First-principles data

Task: estimate the r2SCAN result for YGeTaO6 [P312, no. 149] ((0001)-plane biaxial strain: -3%, cell clamped out of plane).
Answer: electron band mass 0.77 m₀

Q: What does r2SCAN give for Ba3ZnTaNbO9 [P3m1, no. 156]?
A: The electron band mass is 0.95 m₀.

Task: estimate the PBEsol result for Ba2La2ZnW2O12 [R-3, no. 148].
Answer: electron band mass 2.13 m₀

Q: What does r2SCAN+D3(BJ) give for C6H4BrNO [P2_1/c, no. 14] (remark: doubtful)?
A: The electron band mass is 5.55 m₀.

Q: What does HSE06+D3 give for Hf2SnS5Se [P3m1] (+3% biaxial strain in the (0001) plane, other dimensions held)?
A: The electron band mass is 0.57 m₀.

Task: estimate the SCAN result for ordered Ta0.5Nb0.5N [Imm2, no. 44] ((001) plane strained biaxially by -3%) (remark: doubtful: the gap is so narrow that the bands may be inverted).
Answer: electron band mass 0.39 m₀

Q: What does rVV10 give for GeIF3 [Cmc2_1, no. 36] (P = 3 GPa)?
A: The electron band mass is 0.41 m₀.

Task: estimate the HSE06 result for CsMg4SbAs2 [P4/mmm, no. 123] ((100)-plane biaxial strain: +2%, cell clamped out of plane).
Answer: electron band mass 0.21 m₀

Task: estimate the r2SCAN result for NaAgTa2N4 [P1, no. 1] (P = 4 GPa).
Answer: electron band mass 0.56 m₀

Task: estimate the r2SCAN result for Sc3GaAl2N6 [Cm, no. 8] (uniaxially strained by -0.8% along [001]).
Answer: electron band mass 0.78 m₀

Q: What does HSE06+D3(BJ) give for C11H12FIN4O3 [P1, no. 1] (P = 1 GPa)?
A: The electron band mass is 1.62 m₀.

Q: What does LDA give for CH3F [P2_1/c, no. 14] (P = 4 GPa) (remark: doubtful: the cells may differ in a second way, such as a distortion that only some of them made, so their differences needn't come from the stated change)?
A: The electron band mass is 0.95 m₀.

Task: estimate the WC result for BaSr2ZnTe4 [P2/m, no. 10].
Answer: electron band mass 0.09 m₀

Q: What does PBEsol+D3(BJ) give for KGaGeO4 [I-4, no. 82]?
A: The electron band mass is 0.45 m₀.

Q: What does PBEsol give for AsPTe2S4 [P1, no. 1]?
A: The electron band mass is 0.32 m₀.

Q: What does HSE06+D3 give for C5H9Br4Hg2NO2 [P1] (on the lattice of C5H9Cl4Hg2NO2)?
A: The electron band mass is 0.76 m₀.

Task: estimate the r2SCAN+D3(BJ)-ATM result for InGa3Al2N6 [C222, no. 21].
Answer: electron band mass 0.21 m₀

Task: estimate the HSE06+D3 result for niobium pentachloride (NbCl5) [P6_3/mmc, no. 194] (remark: doubtful).
Answer: electron band mass 4.23 m₀

Task: estimate the vdW-DF2 result for C2H4N2S2 [P2_1/c, no. 14] (P = 2 GPa).
Answer: electron band mass 1.70 m₀

Q: What does HSE06 give for Sb4N6O [Pnnm, no. 58]?
A: The electron band mass is 0.28 m₀.

Q: What does HSE12s give for a free-standing 2D crystal of magnesium dichloride (MgCl2) (biaxial in-plane strain ε = +1%)?
A: The electron band mass is 0.40 m₀.

Task: estimate the r2SCAN result for YVSe4 [I41/a].
Answer: electron band mass 1.41 m₀

Q: What does r2SCAN give for Sr2AgAuO4 [C2/m]?
A: The electron band mass is 1.31 m₀.

Task: estimate the HSE06 result for potassium azide (KN3) [R-3m, no. 166].
Answer: electron band mass 1.00 m₀